First-principles data

Q: What does r²SCAN give for interstitial N at the Σ5 (310)[001] symmetric tilt grain boundary in bcc Mo (one N atom per 0.31 nm² of GB area, tension normal to the GB at 0 K, lateral lattice parameters fixed, 52-site bicrystal, minimum width 5.2 Å, GB spacing 13 Å) (remark: not checked against measurements)?
A: The change in the ideal tensile strength from the clean boundary's is -15.7 %.